zincblende AlSb, niobium incorporated on the aluminum sublattice (Nb_Al) by r2SCAN+rVV10 → d_NN(Nb–Al) at q = -2 2.66 angstrom, off-center distance of the Nb dopant, charge state -2 2.57 angstrom